r²SCAN predicts that V_O–2F complex near the interface of a-HfO2 on a-SiO2 (0.8 Å from interface 1 on the amorphous SiO2 side) (remark: one site in one model; shallow levels aren't counted) has a charge state stable throughout the band gap of amorphous HfO2 of 0.00 e. r2SCAN ΔSCF on r2SCAN+rVV10 geometries gives a surface Hf atom (bonded to 6 O, and to F of the adsorbate; 1.9 Å below the adsorbate-free surface's top heavy atom) beside intact adsorbed CH2F2 on hydroxylated monoclinic HfO2(-111), with 2.3 terminal OH and 2.3 bridging OH per nm² (coverage 0.76 per nm²) (remark: its lab check passed, but had no case like this; its calibration, in a metal, may not carry over; less sure for a transition metal in a compound) a Hf 4f7/2 core ionization energy (relative to the vacuum level of the surface with no adsorbate, calibrated using one experimental peak) of 21.56 eV.